Calculated properties

At the HSEsol level, the (111) surface of Mg6In2N (Fm-3m) (15.3 Å film) shows a calculated band gap of 0.00 eV.
At the DFT-PBEsol level, the (010) surface of CsBr3 (Pnma) (16.4 Å film) shows a calculated band gap of 2.14 eV.